Computed values

formula	method	remark	minimum adatom–Rh distance at the TS of the lowest-barrier hop [Å]	height h at the TS of the most favorable hop, above the top atom of the clean surface [Å]	atoms-in-molecules (AIM) charge at the saddle point of the minimum-barrier hop [e]	absolute Hirshfeld spin moment of the adatom at the saddle point of the easiest hop [Bohr magnetons]
single Os adatom on the Rh(110) surface	PBEsol	functionals disagree on its spin	2.31	0.86	0.06	0.00